{"formula": "K₉Sm₃Si₁₂O₃₂F₂", "sg": "P1̄", "xc": "r²SCAN shifted to the HSE06 gap", "principal refractive index at 589 nm (25° from b)": 1.56, "589 nm refractive index for polarization 23° off the c-axis": 1.56, "RI at 589 nm (vibration direction 24° from a)": 1.57}
{"formula": "CsFe(SeO₄)₂", "sg": "P3̄m1", "xc": "r²SCAN+U shifted to the HSE06 gap", "ordinary index no at 589 nm (E ⊥ c)": 1.76, "real part of the refractive index for E ∥ c at 589 nm": 1.75}
{"formula": "La₂BeGa₂O₇", "sg": "P4̄2₁m", "xc": "r²SCAN shifted to the HSE06 gap", "ordinary index no at 589 nm (E ⊥ c)": 1.90, "real part of the refractive index for E ∥ c at 589 nm": 1.92}
{"formula": "C₇H₂₀Cl₃CoN₄O₅", "sg": "Pc", "xc": "r²SCAN+rVV10 shifted to the HSE06 gap", "n (λ = 589 nm, E nearly ⊥ ab)": 1.67, "refractive index at 589 nm for light polarized along b": 1.67, "RI at 589 nm (vibration direction 3° from a)": 1.69}
{"formula": "(H₃O)CF₃SO₃", "sg": "P2₁/c", "xc": "r²SCAN+rVV10 shifted to the HSE06 gap", "RI (589 nm, ⊥ bc plane)": 1.46, "refractive index at 589 nm for light polarized along b": 1.51, "real part of the refractive index for E ∥ c at 589 nm": 1.52}
{"formula": "CsZnPuCl₆", "sg": "P312", "xc": "r²SCAN+rVV10 shifted to the HSE06 gap", "ordinary index no at 589 nm (E ⊥ c)": 1.64, "real part of the refractive index for E ∥ c at 589 nm": 1.62}
{"formula": "Cs₂Mg₂BiP", "sg": "P4mm", "xc": "r²SCAN shifted to the HSE06 gap + SOC", "ordinary index no at 589 nm (E ⊥ c)": 3.23, "real part of the refractive index for E ∥ c at 589 nm": 3.16}
{"formula": "Rb₂KTcO₄", "sg": "I4̄", "xc": "r²SCAN shifted to the HSE06 gap", "ordinary index no at 589 nm (E ⊥ c)": 1.97, "real part of the refractive index for E ∥ c at 589 nm": 1.83}
{"formula": "C₁₆H₁₂O₂", "sg": "P2₁", "xc": "r²SCAN+rVV10 shifted to the HSE06 gap", "589 nm refractive index for polarization 20° off the c-axis": 1.74, "refractive index at 589 nm for light polarized along b": 1.89, "RI at 589 nm (vibration direction 13° from a)": 1.96}
{"formula": "Ba₅BiSbO₂", "sg": "P4/mmm", "xc": "r²SCAN shifted to the HSE06 gap + SOC", "ordinary index no at 589 nm (E ⊥ c)": 3.00, "real part of the refractive index for E ∥ c at 589 nm": 3.06}
{"formula": "KAg₂F₄", "sg": "C2/c", "xc": "r²SCAN shifted to the HSE06 gap", "refractive index at 589 nm for light polarized along b": 0.38, "n (λ = 589 nm, E nearly ⊥ ab)": 0.44, "RI at 589 nm (vibration direction 10° from a)": 0.96}
{"formula": "benjaminite (Ag₃Bi₇S₁₂)", "xc": "r²SCAN shifted to the HSE06 gap + SOC", "589 nm refractive index for polarization 6° off the c-axis": 3.98, "refractive index (589 nm, nearly ⊥ bc plane)": 4.46, "refractive index at 589 nm for light polarized along b": 4.94}
{"formula": "Cu₂MgSiTe₃S", "sg": "Cm", "xc": "r²SCAN+rVV10 shifted to the HSE06 gap", "refractive index at 589 nm for light polarized along a": 3.15, "refractive index at 589 nm for light polarized along b": 3.28, "refractive index along c* at a wavelength of 589 nm": 3.44}
{"formula": "C₅H₄BrCl₂CuN", "sg": "C2/c", "xc": "r²SCAN+rVV10 shifted to the HSE06 gap", "RI at 589 nm (vibration direction 9° from a)": 1.78, "refractive index at 589 nm for light polarized along b": 1.81, "n (λ = 589 nm, E nearly ⊥ ab)": 1.85}
{"formula": "Rb₆OTe₂", "sg": "P3̄m1", "xc": "r²SCAN+rVV10 shifted to the HSE06 gap", "ordinary index no at 589 nm (E ⊥ c)": 2.05, "real part of the refractive index for E ∥ c at 589 nm": 2.09}
{"formula": "C4H12F6N10Si", "sg": "P-1", "xc": "r²SCAN+rVV10 shifted to the HSE06 gap", "589 nm refractive index for polarization 39° off the c-axis": 1.43, "RI at 589 nm (vibration direction 36° from a)": 1.69, "RI at 589 nm (vibration direction 54° from a)": 1.73}
{"formula": "Mg₂Pd₃O₈", "sg": "C2/m", "xc": "r²SCAN shifted to the HSE06 gap", "refractive index at 589 nm for light polarized along a": 2.57, "refractive index at 589 nm for light polarized along b": 2.75, "refractive index along c* at a wavelength of 589 nm": 2.84}
{"formula": "Cs₂LaInBr₆", "sg": "P2₁/c", "xc": "r²SCAN+rVV10 shifted to the HSE06 gap", "RI at 589 nm (vibration direction 7° from a)": 1.90, "n (λ = 589 nm, E nearly ⊥ ab)": 1.93, "refractive index at 589 nm for light polarized along b": 1.93}
{"formula": "NaTlF4", "sg": "P4/mmm", "xc": "r²SCAN shifted to the HSE06 gap", "ordinary index no at 589 nm (E ⊥ c)": 1.65, "real part of the refractive index for E ∥ c at 589 nm": 1.62}
{"formula": "NaTl₃Cr₂O₈", "sg": "P3̄m1", "xc": "r²SCAN shifted to the HSE06 gap", "ordinary index no at 589 nm (E ⊥ c)": 2.32, "real part of the refractive index for E ∥ c at 589 nm": 2.30}
{"formula": "C₁₇H₁₀ClN₃O₂", "sg": "P1̄", "xc": "r²SCAN+rVV10 shifted to the HSE06 gap", "principal refractive index at 589 nm (24° from b)": 1.58, "RI at 589 nm (vibration direction 28° from a)": 2.02, "589 nm refractive index for polarization 28° off the c-axis": 2.53}
{"formula": "Na3Tl2AcO6", "sg": "C2/m", "xc": "r²SCAN shifted to the HSE06 gap", "589 nm refractive index for polarization 31° off the c-axis": 2.14, "refractive index at 589 nm for light polarized along b": 2.26, "RI at 589 nm (vibration direction 44° from a)": 2.28}
{"formula": "Li3Nb4O12", "sg": "P1", "xc": "r²SCAN shifted to the HSE06 gap", "589 nm refractive index for polarization 61° off the c-axis": 2.35, "principal refractive index at 589 nm (47° from b)": 2.36, "RI at 589 nm (vibration direction 31° from a)": 2.57}
{"formula": "Na3PO2S2", "sg": "Pbca", "xc": "r²SCAN shifted to the HSE06 gap", "refractive index at 589 nm for light polarized along a": 1.76, "refractive index at 589 nm for light polarized along b": 1.81, "real part of the refractive index for E ∥ c at 589 nm": 1.88}